Q: What does binary-encounter-Bethe (BEB) theory on Hartree-Fock orbitals with an ωB97M-V threshold give for gaseous HCO (name: formyl radical) (remark: not checked against measurements)?
A: The electron energy at the peak of the ionization cross section is 91 eV.

Q: What does binary-encounter-Bethe (BEB) theory on Hartree-Fock orbitals with an ωB97M-V threshold give for gaseous CH3CCl3 (name: 1,1,1-trichloroethane) (remark: not checked against measurements)?
A: The electron energy at the peak of the ionization cross section is 74 eV.

Task: estimate the binary-encounter-Bethe (BEB) theory on Hartree-Fock orbitals with an ωB97M-V threshold result for gaseous iPrCpH (name: 1-isopropylcyclopentadiene) (remark: not checked against measurements).
Answer: electron energy at the peak of the ionization cross section 74 eV

Task: estimate the binary-encounter-Bethe (BEB) theory on Hartree-Fock orbitals with an ωB97M-V threshold result for gaseous GeHFCl2 (name: dichlorofluorogermane) (remark: not checked against measurements).
Answer: electron energy at the peak of the ionization cross section 78 eV

Q: What does binary-encounter-Bethe (BEB) theory on Hartree-Fock orbitals with an ωB97M-V threshold give for gaseous NsBu2 (name: di-sec-butylaminyl radical) (remark: not checked against measurements)?
A: The electron energy at the peak of the ionization cross section is 77 eV.

Q: What does binary-encounter-Bethe (BEB) theory on Hartree-Fock orbitals with an ωB97M-V threshold give for gaseous C2F4 (name: tetrafluoroethylene) (remark: not checked against measurements)?
A: The electron energy at the peak of the ionization cross section is 119 eV.

Q: What does binary-encounter-Bethe (BEB) theory on Hartree-Fock orbitals with an ωB97M-V threshold give for gaseous c-C5F10 (name: decafluorocyclopentane) (remark: not checked against measurements; its ionization threshold is unsure)?
A: The electron energy at the peak of the ionization cross section is 126 eV.

Q: What does binary-encounter-Bethe (BEB) theory on Hartree-Fock orbitals with an ωB97M-V threshold give for gaseous CF3CF2CH3 (name: 1,1,1,2,2-pentafluoropropane) (remark: not checked against measurements; its ionization threshold is unsure)?
A: The electron energy at the peak of the ionization cross section is 116 eV.

Task: estimate the binary-encounter-Bethe (BEB) theory on Hartree-Fock orbitals with an ωB97M-V threshold result for gaseous Ge2 (name: digermanium) (remark: not checked against measurements).
Answer: electron energy at the peak of the ionization cross section 42 eV

Q: What does binary-encounter-Bethe (BEB) theory on Hartree-Fock orbitals with an ωB97M-V threshold give for gaseous chd (name: 1,3-cyclohexadiene) (remark: not checked against measurements)?
A: The electron energy at the peak of the ionization cross section is 74 eV.

Q: What does binary-encounter-Bethe (BEB) theory on Hartree-Fock orbitals with an ωB97M-V threshold give for gaseous SiFCl2 (name: dichlorofluorosilyl radical) (remark: not checked against measurements)?
A: The electron energy at the peak of the ionization cross section is 76 eV.

Q: What does binary-encounter-Bethe (BEB) theory on Hartree-Fock orbitals with an ωB97M-V threshold give for gaseous SCl (name: sulfur monochloride) (remark: not checked against measurements)?
A: The electron energy at the peak of the ionization cross section is 67 eV.

Q: What does binary-encounter-Bethe (BEB) theory on Hartree-Fock orbitals with an ωB97M-V threshold give for gaseous SiN (name: silicon mononitride) (remark: not checked against measurements)?
A: The electron energy at the peak of the ionization cross section is 66 eV.

Q: What does binary-encounter-Bethe (BEB) theory on Hartree-Fock orbitals with an ωB97M-V threshold give for gaseous FSO3H (name: fluorosulfonic acid) (remark: not checked against measurements)?
A: The electron energy at the peak of the ionization cross section is 110 eV.

Task: estimate the binary-encounter-Bethe (BEB) theory on Hartree-Fock orbitals with an ωB97M-V threshold result for gaseous c-C4H2F6 (name: 1,1,2,2,3,3-hexafluorocyclobutane) (remark: not checked against measurements; its ionization threshold is unsure).
Answer: electron energy at the peak of the ionization cross section 118 eV

Task: estimate the binary-encounter-Bethe (BEB) theory on Hartree-Fock orbitals with an ωB97M-V threshold result for gaseous CF2CFCF2 (name: pentafluoroallyl radical) (remark: not checked against measurements).
Answer: electron energy at the peak of the ionization cross section 117 eV